| formula | case | functional | remark | result |
|---|---|---|---|---|
| H/Si(001)-(2×1) with unrebonded SB-type steps | reaction Cl(g) + H* → HCl(g) (abstraction by a radical) at a surface Si atom at a step's edge, 4.73 nm² slab cell | rev-vdW-DF2//r²SCAN+rVV10 | not checked against measurements; an electron probably moves on adsorption; other bonds change too; the surface has already gained unpaired spins | pre-reaction adsorption energy, negative when bound -1.90 eV |
| Nb(110) with 3.3×10¹⁴ Br/cm² on its terrace | etch step *NbBr + *Br → NbBr2(g) (the Nb is an adatom, and takes Br from the terrace), lateral cell area of 1.23 nm² | r²SCAN+rVV10 | - | Bader charge of the reacting Br atom at the transition state -0.69 e |
| reaction TaNCl* → TaN* + Cl* on N-terminated ε-TaN(10-11) | - | optB88-vdW//rev-vdW-DF2 | the same calculation in rev-vdW-DF2 missed its lab check | intrinsic activation energy of the surface step, from the adsorbed reactant 0.46 eV |
| W adatom on Ir(111) | adsorbed without reacting with the surface | GGA-PBEsol | the same calculation in r2SCAN+rVV10 missed its lab check | single-atom adsorption strength relative to the gas-phase atom (higher = more strongly bound) 7.41 eV |